Calculated properties

1. orthorhombic Sr₂Au₂Bi in Cmmm: DFT-PBEsol enthalpy of formation -0.79 eV per atom
2. Co2VSi2 in I4/mmm: RPA@r2SCAN enthalpy of formation -0.22 eV per atom
3. Co7Pd in Imm2: MACE-MPA-0 (machine-learned potential) enthalpy of formation 0.05 eV per atom
4. orthorhombic LuFeGe₂ in Cmcm: DFT-r2SCAN enthalpy of formation -0.27 eV per atom
5. tetragonal MnFe₄Co₂Ni in I4/mmm: DFT-PBEsol enthalpy of formation 0.07 eV per atom
6. tetragonal BeCu₂PbS₄ in I4̄2m: DFT-PBEsol enthalpy of formation -0.44 eV per atom
7. rhombohedral In₄GaAs₄Bi in R3m: SevenNet-0 (machine-learned potential) enthalpy of formation -0.18 eV per atom
8. Cu2MnSiSe4 in Pmn21: MACE-MPA-0 (machine-learned potential) enthalpy of formation -0.36 eV per atom
9. tetragonal MgTaCo₄Ga₂ in P4/mmm: LAK (remark: doubtful: it includes the strain energy of another functional's geometry) enthalpy of formation -0.08 eV per atom
10. trigonal MgHg₇S₅Se₃ in P3m1: DFT-r2SCAN (remark: doubtful) enthalpy of formation -0.37 eV per atom
11. Sr2Pd4As3Bi in P-4m2: optB88-vdW (remark: doubtful: it includes the strain energy of another functional's geometry) enthalpy of formation -0.71 eV per atom
12. orthorhombic Sc₃Sb₂Se in Immm: DFT-HSE06 enthalpy of formation -1.35 eV per atom
13. monoclinic TiTaO₄ in P2₁/c: DFT-r2SCAN enthalpy of formation -3.16 eV per atom
14. hexagonal AgCeCu₂ in P6₃/mmc: DFT-r2SCAN (remark: doubtful) enthalpy of formation -0.06 eV per atom
15. GaSeS in P-1: PET-MAD-S 1.6+D3(BJ) (machine-learned potential) enthalpy of formation -0.60 eV per atom
16. Au8Pb2Sb in C2/m: PET-MAD-S 1.6 (machine-learned potential) enthalpy of formation 0.04 eV per atom
17. NbMo3S7Se in Cm: rVV10 enthalpy of formation -0.97 eV per atom
18. InGaP2 in R3m, R3m order with 12% unlike pairs: DFT-PBEsol enthalpy of formation -0.27 eV per atom
19. rhombohedral Nb₄SO₇ in R3: DFT-PBEsol enthalpy of formation -2.27 eV per atom
20. tetragonal Ti₂Ir₂Co₂ZnGa in P4̄m2: DFT-PBEsol enthalpy of formation -0.60 eV per atom
21. Bi2Pb2O7 in Fd-3m: TM enthalpy of formation -1.16 eV per atom
22. tetragonal Ir₅GaAl₄ in P4/mmm: SOGGA enthalpy of formation -0.82 eV per atom
23. Fe4IrCoGe2 in P-4m2: rVV10 (remark: doubtful: it includes the strain energy of another functional's geometry) enthalpy of formation -0.03 eV per atom
24. orthorhombic Sc₂NiSi₄ in Ibam: BEEF-vdW (remark: doubtful: it includes the strain energy of another functional's geometry) enthalpy of formation -0.41 eV per atom
25. K2Li2HfS4 in C2/m: PET-OMAD-S+D3(BJ) (machine-learned potential) enthalpy of formation -1.62 eV per atom
26. monoclinic CI₃F₃Si in C2/m: DFT (LDA) (remark: doubtful: it includes the strain energy of another functional's geometry) enthalpy of formation -1.23 eV per atom
27. tetragonal Sr₂Au₂CoO₂Se₂ in I4/mmm: DFT-PBEsol enthalpy of formation -1.21 eV per atom
28. orthorhombic bismuth antimonate in Cmmm: DFT-PBEsol enthalpy of formation -1.36 eV per atom
29. ZrW2HfC4 in C2/m: DFT-r2SCAN enthalpy of formation -0.56 eV per atom
30. tetragonal CeAg₂In in P4₂/mmc: PET-OMat-S (machine-learned potential) enthalpy of formation -0.08 eV per atom
31. CrSi2-type tantalum digermanide: DFT-r2SCAN enthalpy of formation -0.19 eV per atom
32. trigonal Mg₄SSe₃ in P3m1: DFT-PBEsol enthalpy of formation -1.26 eV per atom